| formula | space group | system | functional | average outward breathing displacement of the defect's nearest neighbours [Å] | maximum atomic displacement in the host lattice [Å] |
|---|---|---|---|---|---|
| ordered HfSe1.5Te0.5 | No. 10 | neutral Te-on-Se antisite defect (site 3 of 3), 24-atom cell | r²SCAN+D3(BJ) | 0.051 | 0.078 |